DFT results

w-GaN:Lu with Lu at 8.33% of cation sites, (0001) film, +2% epitaxial strain, one Ga₄₄Lu₄N₄₈ SQS supercell, single-domain state by PBEsol (remark: not checked against measurements) => elastic constant C11 284 GPa, elastic constant C12 104 GPa, elastic constant C13 94 GPa, elastic constant C33 288 GPa, elastic constant C44 88 GPa
Al₀.₈₃Sc₀.₁₇N (wurtzite, compensated vacancies, cation sites 2.08% vacant, N sites 2.08% vacant), fully relaxed, single Al₃₉Sc₈N₄₇ SQS, single domain by LDA => elastic constant C11 318 GPa, elastic constant C12 145 GPa, elastic constant C13 118 GPa, elastic constant C33 229 GPa, elastic constant C44 97 GPa
w-ZnO:Mg with Mg at 50% of cation sites, (0001) film, +3% epitaxial strain, one Zn₂₄Mg₂₄O₄₈ SQS supercell, single-domain state by PBEsol (remark: not checked against measurements) => elastic constant C11 185 GPa, elastic constant C12 102 GPa, elastic constant C13 101 GPa, elastic constant C33 87 GPa, elastic constant C44 54 GPa
Er-doped polar orthorhombic ZrO₂ (Pca2₁) with Er on 12.5% of cation sites and charge-compensating vacancies on 3.12% of O sites, no applied stress, random alloy modelled by one Zr₂₈Er₄O₆₂ SQS, single-domain, axis convention: 1 the longest axis, 3 parallel to P on the fluorite-referenced branch by HSE06 (remark: not checked against measurements; a more distorted form of the stress-free polar phase is lower) => elastic constant C11 330 GPa, elastic constant C22 372 GPa, elastic constant C33 384 GPa, elastic constant C23 131 GPa, elastic constant C13 106 GPa, elastic constant C12 133 GPa